Calculated properties

[HSE] tetragonal LiAuO (space group I4/mmm, no. 139): calculated minimum vertical band gap = 2.693 eV
[GW (G0W0 from PBE)] GeO (space group P4/nmm), at 1.5 GPa: calculated minimum vertical band gap = 2.461 eV